Calculated properties

formula	space group	case	theory	remark	result
complex of hydrogen with silicon-site phosphorus close to where HfO2 meets (001)-oriented Si	-	0.4 Å beneath the top (001) surface of Si in contact with HfO2, interface 1	TASK	one site in one model; shallow levels aren't counted; includes a wider rearrangement of the stack	thermodynamically stable charge state with the Fermi level at the Si valence band maximum 0.00 e; equilibrium defect charge for the Fermi level at EC of Si -2 e
amorphous InGaZnO_x (In/Ga/Zn molar ratio 2/3/1)	-	O atom (bonded to 1 In, 1 Ga and 1 Zn; 2.90 Å from the defect) at an O vacancy holding one H (charge -1; as H on metal; the missing O was bonded to 2 In, 1 Ga and 1 Zn; nearest metals In at 1.7 Å, Zn at 2.2 Å, Ga at 2.3 Å, In at 3.1 Å and Ga at 3.4 Å)	r2SCAN	not checked against measurements; a learned potential made the glass; it may ionize in a larger cell; metals trap two of the electrons, and in HSE06 such forms are almost never as stable as charge +1; without the cell's charged background, about 0.2 eV higher per unit of positive charge; with the core hole its sign may differ	O 1s binding energy shift in the initial-state approximation, relative to the O mean in the pristine film -0.67 eV; ΔEB(O 1s, initial state) with respect to the same site in the defect-free cell 0.32 eV
reaction Ru(cymene)(tmm)* → Ru(cymene)* + tmm* on Ru(0001) precovered with 7.5 O per nm²	-	1.59 nm² cell, cymene: p-cymene, tmm: trimethylenemethane	optB88-vdW//rev-vdW-DF2	the same calculation in rev-vdW-DF2 missed its lab check on clean surfaces' barriers; only an estimate, as no saddle converged	forward activation barrier from the adsorbed reactant 0.21 eV
homogeneous gas reaction WOF4 + H2S → W(OH)(SH)F4 (addition route)	-	-	PW6B95-D3(BJ)//ωB97X-D3(BJ)	not checked against measurements	ΔHr(T = 298 K) 25.0 kJ/mol
α-Al2O3(1-102) (initially bare) at a coverage of 1.6 HF/nm²	-	surface area of 1.22 nm² per cell	r2SCAN+rVV10	-	back bonds broken per computational cell 0
Si	-	substitutional Au atom neighboring interstitial vanadium, charge +1, spin 1/2, about C2v symmetry, nucleus: Si with 4 Si at 2.36 to 2.37 Å, 4.73 Å from the atom with the most spin, mean of 2 alike	HSE06	the ground state is unsure; may be spin-contaminated	Voronoi atomic spin population ρ -0.040 electrons; s-projected spin magnetization within the atom's PAW sphere -0.003 electrons; atomic p spin population ρp (PAW sphere) -0.010 electrons; atomic d spin population ρd (PAW sphere) -0.004 electrons
iridium cluster (n = 4) on a bare monoclinic-phase WO3(001) substrate	-	putative global minimum, unreacted with the surface	rev-vdW-DF2	the same calculation in r2SCAN+rVV10 missed its lab check; an atom lies within the surface	Eb/n relative to isolated adatoms (positive = attractive) 1.22 eV; detachment energy of one atom to an isolated adatom 2.73 eV
unmodified tantalum (110)	-	ordered monolayer of the thiol C12H10S (R-SH → RS* + ½ H2, R = biphenyl-4-yl), surface density 5.21 molecules per nm², 2 in each cell	BEEF-vdW on rev-vdW-DF2 geometries	not checked against measurements	per-molecule reaction energy ΔEr (from the uncoated surface and gaseous reactant, ΔEr < 0 favorable) -2.35 eV; substrate work function before coating 5.01 eV
HCOO on the (110) surface of molybdenum precovered with 7.1 CO species per nm²	-	in-plane cell area 1.12 nm²	rev-vdW-DF2	-	net atoms-in-molecules (AIM) charge of the adsorbate -0.60 e; work function change upon adsorption, ΔΦ -0.58 eV; maximum harmonic vibrational wavenumber of the adsorbate 3014 cm-1
glassy Ga2O3	-	Ga atom (bonded to 4 O; 2.29 Å from the defect) at interstitial H (charge +1; as a hydroxyl; nearest metals Ga at 2.3 Å, Ga at 2.4 Å, Ga at 2.4 Å, Ga at 2.5 Å and Ga at 2.9 Å)	LAK on r2SCAN geometries	such values missed their lab check; a learned potential made the glass	⁷¹Ga NMR quadrupolar coupling parameter C_Q -12.5 MHz
Si3Ge (P-4m2) with N on 3.12% of the Ge sites (3.8×10²⁰ cm⁻³)	-	ordered alloy, periodic array of neutral dopants, at the undoped r2SCAN lattice, site symmetry m, no spin-orbit coupling	r2SCAN	not checked against measurements; another form is close in energy, and other methods may prefer it; one dopant per cell can't show mixed charge states	number of mobile carriers per dopant in the bands of the host 0.00
wurtzite GaN	P63mc	Ca on Ga's site next to S on N's site, net spin 1 μB at charge +1 and 0 μB at charge 0	HSE06	such energies were too low in their lab check	vertical luminescence energy for conduction-band electron capture, initial defect charge +1 2.31 eV; vertical hole photoionization energy of the defect in charge state +1 0.90 eV